Simulation summary

With r2SCAN meta-GGA, we obtain for Ag at the Σ7 (321)[-111] symmetric tilt grain boundary in fcc Ir (substituting for Ir 2.0 Å from the boundary plane, one solute atom per 0.83 nm²) (remark: this method missed its lab check) an energy change on moving the solute from a substitutional site in bulk Ir to the segregation site of -0.36 eV.